Simulation summary

crystal	theory	remark	result
orthorhombic Ca3Ti2O7 (110) on a triclinic HfZrO4 (001) [baddeleyite (001)] substrate	r²SCAN+rVV10 with HSE06 band edges	-	valence band offset Ev(Ca3Ti2O7) − Ev(HfZrO4) -0.21 eV; conduction band offset Ec(Ca3Ti2O7) − Ec(HfZrO4) -1.54 eV
trigonal Te (10-10) on a tetragonal PtS (100) substrate	r²SCAN+rVV10 with HSE06 band edges	-	valence band offset Ev(Te) − Ev(PtS) 0.36 eV; conduction band offset Ec(Te) − Ec(PtS) -0.80 eV
rhombohedral Ga2O3 (10-11) on a monoclinic CaGa4O7 (20-1) substrate	r²SCAN+rVV10 with HSE06 band edges	-	valence band offset Ev(Ga2O3) − Ev(CaGa4O7) -0.91 eV; conduction band offset Ec(Ga2O3) − Ec(CaGa4O7) -0.76 eV
hexagonal ZnO (10-10) on a 4H SiC (11-20) substrate	r²SCAN+rVV10 with dielectric-dependent hybrid r²SCAN band edges	this method missed its lab check	valence band offset Ev(ZnO) − Ev(SiC) -2.27 eV; conduction band offset Ec(ZnO) − Ec(SiC) -2.40 eV